First-principles data

the reaction Pt(acac)* → Pt(CH3C(O)CHC(CH2)O)* + H* on Pt(111), acac: acetylacetonate; RPBE//rev-vdW-DF2 (remark: this method puts whole depositions too far uphill); reaction energy (each species adsorbed separately): 0.76 eV
aqueous Si–N cleavage of the SiF3-N(SiH3)2 cluster model of SiN_x with water as the reactant and NH3 as the promoter, 3 further explicit waters, etchant at 1 mol/L, associative path; LC-ωPBE-D3(BJ)/SMD//B3LYP-D4 (remark: this method missed its lab check; in ωB97M-V/SMD it lies below a neighboring minimum, so is no barrier from that side); Gibbs energy of the second transition state relative to the separated reactants (2 H transfers, 25 °C): -4.2 kJ/mol